Calculated properties

SrW4O12 in Im-3m, neutral H interstitial, 34-atom cell
functional: r2SCAN+SOC
remark: doubtful: the cell's symmetry or starting geometry may have kept it from a lower structure
density of states within about 0.4 eV of the Fermi level: 0.206 states/eV per atom

rhombohedral bismuth in R3̄m, point defect Be_{Bi}, 1/32 substitution
functional: r2SCAN
density of states within about 0.4 eV of the Fermi level: 0.220 states/eV per atom